AgIn$_3$La$_2$ (No. 156), (11$\bar{2}$0) face, 7.3 Å film / r2SCAN+SOC (remark: doubtful: it includes the strain energy of another functional's geometry) / surface energy 1.01 J/m²